DFT results

Compound	Space group	Method	Remark	Computed band gap [eV]
PtFe5	P-1	HSE12s	doubtful: the cell isn't fully relaxed	0.0